Compound & Space group & System & lab value & Method & Remark & Result \\
\hline
NbO2 & I41/a & no spin & NbO2 (tetragonal, I41/a): shear modulus 97.7 GPa (298 K, Hill average from single-crystal constants, ultrasonic pulse) & r2SCAN & - & modulus of rigidity (G) 89 GPa; Young's modulus (Y) 236 GPa \\
Zr4V4Ni3Ru & Amm2 & - & - & r2SCAN & - & theoretical density 7.53 g/cm^3; energy relative to the most stable decomposition products 60 meV/atom; cohesion energy 5.44 eV per atom; density of states at the Fermi energy 0.78 per eV per atom \\
MnAs2Se4 & R-3m & - & - & HSE06 & - & calculated E_gap 1.0 eV \\
CdSb2S4 & C2/m & - & - & HSE06 & - & calculated E_gap 1.9 eV \\
Y5Sn4 intermetallic & Cmce & (100) facet & - & r2SCAN & - & surface energy per unit area 1.0 J m-2 \\
holmium rhodium silicide (HoRh4Si2) & Pnma & (101) facet & - & r2SCAN & - & work function 4.5 eV \\
Ag8GaAl2 intermetallic & C2/m & (010) facet, slab: large & - & r2SCAN & - & energy of adsorption of H2O (r²SCAN meta-GGA) -0.33 eV; energy of adsorption of NH3 (r²SCAN meta-GGA) -0.63 eV; r2SCAN adsorption energy difference (H2O minus NH3) 0.298 eV \\
Ru63Pt intermetallic & Fmm2 & - & - & r2SCAN & - & enthalpy of formation 0.0 eV per atom \\
LiGaC2O6 & R-3 & start: r²SCAN & - & GW (G₀W₀@r²SCAN) & - & calculated E_gap 7.3 eV \\
Fe6CoAl & R-3m & (11-20) surface, slab: large & - & RPBE & - & DFT (RPBE) adsorption energy for O* -0.73 eV \\
CuAl5S8 & F-43m & - & - & r2SCAN & - & cell volume per atom 18 Å3/atom \\
lanthanum magnesium aluminum sulfide (La3MgAlS7) & P6_3 & - & - & a calculation of effective masses (r²SCAN on HSE06's structure, without spin-orbit coupling) & - & electron DOS mass 1.61 m_0; m*_DOS,h 1.81 m_0; direction-averaged hole mass 1.26 m_0; closest approach in energy of the next band to the lowest conduction band in the vicinity of the CBM 0.22 eV; smallest principal value of the conduction-band effective mass tensor 1.15 m_0; largest principal value of the conduction-band effective mass tensor 1.15 m_0 \\
1T-CrTe2 & - & - & - & r²SCAN+rVV10 & - & interlayer slip barrier per unit area 5.05 meV Å⁻²; sliding energy barrier (higher value if there are two interlayer gaps) 5.05 meV Å⁻² \\
magnesium cadmium zinc telluride (MgCdZn2Te4) & I-42m & - & - & r²SCAN+rVV10 & no self-trapped carrier was found & stabilisation energy of the self-trapped hole relative to the delocalised hole 0.00 eV \\
strontium lanthanum oxide (Sr2La2O5) & Cmce & - & - & r2SCAN & - & enthalpy of formation -3.3 eV per atom \\
niobium platinum oxide (Nb5Pt3O) & P6_3/mcm & - & - & r2SCAN & - & net magnetic moment μ 0.0 μB/atom \\
Y4GeS3 & R-3m & (01-18) surface & - & RPBE & - & DFT (RPBE) adsorption energy for N* -0.02 eV \\
hafnium boride (HfB12) & Fm-3m & - & - & r2SCAN & - & net magnetic moment μ 0.0 μB/atom \\
cubic Laves phase W2Hf & - & (311) facet, slab: large & - & the study of adsorption in BEEF-vdW (on RPBE's structures) & - & BEEF-vdW ensemble standard deviation of the H2O adsorption energy 0.17 eV; BEEF-vdW ensemble standard deviation of the NH3 adsorption energy 0.18 eV; BEEF-vdW ensemble uncertainty in the adsorption energy difference between H2O and NH3 0.08 eV \\
Ag8CuHg4Ge3O16 & P1 & (10-1) surface & - & r2SCAN & - & surface energy per unit area 0.4 J m-2 \\
K2Sb4O11 & C2/m & - & - & r2SCAN & - & STH level depth 2.38 eV; stabilisation energy of the self-trapped hole relative to the delocalised hole 1.00 eV; energy level above the VBM of a hole self-trapped on O 2.38 eV \\
Zr5BN4 & I4/m & (001) facet & - & r2SCAN & on (001), O next to Zr, H to B and Zr & r²SCAN barrier height ΔE‡ for dissociating adsorbed H2O 0.25 eV; dissociative chemisorption energy of H2O with fragments on neighbouring sites at the r²SCAN level -1.68 eV; r2SCAN saddle-point energy for H2O dissociation -0.507 eV \\
SrBiO3 & P21/c & (100) surface & - & band alignment in G0W0 (on r²SCAN's bands) & about 0.8 eV more on a face of like energy & G0W0 ionization potential 5.01 eV; electron affinity χ of the lowest-energy surface from G_0W_0 3.71 eV \\
phenakite-type Be2GeO4 & - & - & - & HSE06 & - & calculated E_gap 6.2 eV \\
mazorite (Ba3P2O8) & - & (0001) facet, atoms: as cut & - & r2SCAN & - & ionisation potential from a semi-local functional 3.84 eV; electron affinity at the semilocal level -2.10 eV \\
magnesium nickel carbide (MgNi3C) & Pm-3m & (100) facet & - & RPBE & on the MgNi side of (100), next to Ni & dissociative chemisorption energy of H2 with fragments on neighbouring sites at the RPBE level -0.83 eV \\
CdGeSbAs & Cc & start: HSE06 & - & GW (G₀W₀@HSE06) & - & calculated E_gap 0.3 eV \\
hafnium zirconium oxide (Hf3ZrO8) & P1 & - & - & evGW0 & - & calculated E_gap 6.4 eV \\
Ir6Al19 intermetallic & C2/m & - & - & r²SCAN, harmonic & - & lowest Γ-point optical phonon frequency (r2SCAN, negative if imaginary) 28 cm^-1; highest Γ-point phonon frequency without LO-TO splitting (r2SCAN) 508 cm^-1; min. cell-doubling phonon freq. (r2SCAN, imaginary as negative) -47 cm^-1; frequency of the leading phonon instability in r²SCAN (negative, 0 if no mode is unstable) -47 cm^-1; r²SCAN maximum phonon frequency ω_max 508 cm^-1 \\
ZnSb2Te4 & R-3m & - & - & r²SCAN+D4 & - & enthalpy of formation -0.2 eV per atom \\
Mg2CdZnS4 & I-42m & - & - & HSE06 & - & net magnetic moment μ 0.0 μB/atom \\
Sc2TiCo5B2 & P4/mbm & - & - & PBEsol & - & net magnetic moment μ 0.0 μB/atom \\